Simulation summary

Within rev-vdW-DF2, an ordered monolayer of the thiol C8H18S (R-SH → RS* + ½ H2, R = octyl) on bare Ir(111) substrate (4.49 molecules/nm², 2 per cell) is found to have a number of gauche dihedrals in the tail chains of 0 per cell, a mean number of surface anchoring bonds of 2.5 per molecule and an average length of the bonds between the molecule's sulfur and surface iridium of 2.47 Å.
AB-type thermal ALD of Rh on the Rh(111) substrate with Rh(acac)(cod) (A) and NH3 (B) (doses: 10 Pa for 2 s then 100 Pa for 10 s, with 5 s purges, acac: acetylacetonate, cod: 1,5-cyclooctadiene) was studied in a mean-field microkinetic model on rev-vdW-DF2 (worse than guessing on published processes) (remark: this model missed its lab check; the model has no sink for the precursor's carbon, so any that stays limits growth; no sign that the precursor is stable; rests on which adsorbates are assumed to crowd each other; the precursor may go on decomposing, so the real window may end far lower; the film may be impure), where its maximum deposition temperature within the ALD window, scanned from 50 to 400 °C equals 400 °C.
N interstitial at the perfect screw (0°) dislocation in silicon (Si) in Fd-3m, no. 227 (Burgers vector 1/2⟨110⟩, line along ⟨110⟩, core structure: glide set, reconstructed with a double period, one defect per 15.4 Å of line) was studied in HSE06 on r²SCAN geometries (remark: not checked against measurements), where its lowest-formation-energy charge state in the dislocation core, EF at midgap equals 0.00 e, its most stable charge state in the bulk with the Fermi level at mid-gap equals 0.00 e, its charge transition level ε(+1/0) at the dislocation core, relative to the bulk VBM equals 0.35 eV, its charge transition level ε(0/-1) at the dislocation core, relative to the bulk VBM equals 0.77 eV, its charge transition level ε(+1/0) in the bulk, relative to the VBM equals 0.52 eV and its charge transition level ε(0/-1) in the bulk, relative to the VBM equals 0.87 eV.
F interstitial in amorphous In-Ga-Zn-O (In:Ga:Zn = 4:2:3) (mean over sites, EF = E_CBM, vs. ½F2) was studied in DFT-r2SCAN (remark: a learned potential made the glass; not checked against measurements), where its E_form, charge state -1 equals -3.18 eV.
loss of one Cl atom from adsorbed SiHCl3 to the surface, forming SiHCl2* and Cl*, on Si-terminated TaSi2(10-12) was studied in optB88-vdW//rev-vdW-DF2 (remark: the same calculation in rev-vdW-DF2 missed its lab check; a lower path, on which other bonds change too, may exist), where its activation energy from the adsorbed reactant equals 0.54 eV and its transition-state energy relative to the gas-phase reactant equals 0.03 eV.
An N atom (in C7H11HfN; bonded to 2 C and Hf; accepting an H bond from O) of the adsorbed product of the step O-H* + O-Hf(C5H5)(NMe2)2* → (O)2Hf(C5H5)(NMe2)* + HNMe2 (earlier: HfCp(NMe2)3 binds at O-H and loses NMe2 as HNMe2) on non-crystalline SiO2 carrying 4.1 OH per nm² of surface (0.69 nm⁻² coverage) was studied in PBEsol ΔSCF on r²SCAN+rVV10 geometries (remark: not checked against measurements; one small patch, and a learned potential made the glass; the surface is metastable, as it has a lower form; the product may have lower forms), where its N 1s core-level shift relative to N bonded to 2 C and one Hf in gas-phase CpHf(NMe2)3 equals 0.85 eV.
Within r²SCAN ΔSCF on r²SCAN+rVV10 geometries, a C atom (bonded to 2 C, and to Ti of the surface; one of 2 alike) of intact adsorbed 3-hexyne on TiN(100) (clean surface) (0.86 nm⁻² coverage) (remark: not checked against measurements; a bond of the surface opens) is found to have a core-level C 1s binding-energy shift (relative to C bonded to 2 C in gaseous hexyne, after adding the adsorbate-free surface's work function) of -3.94 eV, an initial-state part of the C 1s shift (relative to C bonded to 2 C in gaseous hexyne, after adding the adsorbate-free surface's work function) of -0.94 eV and a final-state (screening) part of the C 1s shift (relative to C bonded to 2 C in gaseous hexyne, after adding the adsorbate-free surface's work function) of -3.00 eV.
An O atom (neighbours Ga at 1.86 Å (which has 4 O), Ga at 1.88 Å (4 O), Zn at 1.98 Å (4 O); 2.56 Å from the defect) at interstitial H (charge -1; as H on metal; nearest metals Ga at 1.6 Å, Ga at 2.1 Å, Zn at 3.3 Å, In at 3.3 Å and Ga at 3.3 Å) in amorphous form of InGaZnO4 was studied in r²SCAN ΔSCF (remark: not checked against measurements; a learned potential made the glass; usually not the lowest form at this charge; without the cell's charged background, about 0.2 eV higher per unit of positive charge), where its O 1s core-level shift (CLS) from the mean O binding energy in the pristine film equals -0.25 eV.
Within HSE06 on r²SCAN+rVV10 geometries, the head-to-tail 90° domain wall on (011) in polar orthorhombic (Pca21) HfO2 (a twin that exchanges b and c, by the operation (a,c,-b)) (remark: not checked against measurements) is found to have an areal energy density of the domain wall of 593.3 mJ/m² and a barrier for the whole wall to move one step, with oxygen staying in its cation tetrahedron of 118.7 mJ/m².
Within harmonic transition-state theory on rev-vdW-DF2, the reaction CH3CH2O* → CH3CHO* + H* on Ru(0001) (remark: this method missed its lab check on barriers) is found to have a log10(kf/s⁻¹) at 200 °C of 6.4, a log10(kf/s⁻¹) at 300 °C of 7.6, a log10(kf/s⁻¹) at 400 °C of 8.3 and a log10 kb (s⁻¹ per site, unit coverages) at 300 °C of 6.8.
Within PBEsol with a finer k-mesh on r²SCAN+rVV10 geometries, a shorted capacitor of tetragonal (P4mm) BaTiO3 (001) between RuO2-ended SrRuO3(001) electrodes (17 cation planes thick, ending in BaO, cubic perovskite SrRuO3 strained to fit the film, abrupt single-domain model, with Ca in place of all the outermost cations at its top interface, polarized toward the top interface) (remark: the same calculation in HSE06 missed its lab check; sensitive to spin; a band edge may be pinned at the Fermi level) is found to have an electron barrier height for polarization directed away from the interface of 0.81 eV, a Schottky barrier for electrons ΦBn (P toward the contact) of 0.15 eV, a Φp (P pointing away from the interface) of 0.99 eV and a hole Schottky barrier height with polarization pointing toward the interface of 1.65 eV.
the Li + In system (two neutral atoms in free space) (lowest-energy state found, with respect to the isolated atoms) was studied in scalar-relativistic PBE0 (remark: not checked against measurements), where its V(r = 0.35 Å) equals 862.8 eV, its V(r = 0.4 Å) equals 609.4 eV, its V(r = 0.45 Å) equals 444.1 eV, its V(r = 0.5 Å) equals 333.1 eV, its V(r = 0.6 Å) equals 200.3 eV and its V(r = 0.7 Å) equals 125.5 eV.
Within B2GP-PLYP-D3(BJ)//ωB97X-D3(BJ), the OH⁻ + WCl5 fragmentation channel in DEA to gaseous WCl5(OH) (remark: not checked against measurements) is found to have a thermodynamic threshold energy at 0 K of 1.28 eV.
Within TASK, an O vacancy near the (1-100)-oriented 4H-SiC/SiO2 interface (at a depth of 2.6 Å in amorphous SiO2 from interface 2, 2-fold coordinated by Si) (remark: one site in one model; one charge is only metastable; the same calculation in HSE06 missed its lab check) is found to have an ε(+2/0) − E_VBM, 4H-SiC of -0.25 eV and an ε(+1/0) − E_VBM, 4H-SiC of -0.57 eV.
Within RPBE//rev-vdW-DF2, CH3C(CH)O on Cu(111) (remark: the same calculation in rev-vdW-DF2 missed its lab check) is found to have a formation energy (gas-phase references: CH4, H2O, H2) of 4.68 eV.
Within r²SCAN+rVV10, the reaction SiH4(g) → SiH3* + H* (dissociative adsorption) at the two atoms of one dimer (bare Si and bare Si) on clean Si-terminated Ge(001)-(2×1) (cell cross-section 2.56 nm² parallel to the surface) (remark: this method missed its lab check on barriers) is found to have an activation energy with respect to the adsorbed reactant of 0.19 eV, an ETS − E(separated reactants) of -0.19 eV, an energy barrier of the reverse step of 2.04 eV and an energetic span δE, max(Ej − Ei) with state j after state i of 0.19 eV.